First-principles data

We ran rev-vdW-DF2 on cyclo[C(O)CCH2CHCCCH2CH2]* → cyclo[CCCH2CH2CCCH2CH]* + O* on Ir(100) and found that its breaking O-C bond distance at the TS is 2.07 angstrom, its abs(ν_imag) at the TS, rigid slab is 229 cm⁻¹, its total net Bader charge of the adsorbed species in the TS geometry is -1.21 e and its ZPE correction to the forward barrier is -0.07 eV.